{"formula": "4H-SiC(0001) surface with every top-layer Si capped by one H, after 9.2 H per nm² are exchanged for Br", "case": "cell area 0.98 nm²", "xc": "r2SCAN+rVV10", "remark": "a rebuilt layer, which a real surface needn't reach; on the hexagonally stacked one of this polytype's two terraces", "number of back bonds broken in the simulation cell": 12}
{"formula": "Si0.5Ge0.5(100)-p(2×2) (clean, asymmetric-dimer model)", "case": "surface Si atom (bonded to 3 Ge, and to C of the adsorbate; 0.4 Å below the adsorbate-free surface's top heavy atom) beside reacted GaMe3 (split into C2H6Ga (on Ge) and CH3 (on Si)), coverage 0.82 × 10¹⁴ cm⁻²", "xc": "r2SCAN ΔSCF on r2SCAN+rVV10 geometries", "remark": "its lab check passed, but had no case like this; one random arrangement of the alloy; other products may be lower", "Si 2p3/2 binding energy (referenced to the vacuum level of the adsorbate-free surface, calibrated to one measured line) [eV]": 104.32, "ΔBE(Si 2p3/2) vs. the substrate peak [eV]": 0.11, "initial-state contribution to the substrate-referenced silicon 2p3/2 binding-energy shift [eV]": -0.06, "final-state (screening) contribution to the Si 2p3/2 binding energy shift from the substrate line [eV]": 0.17}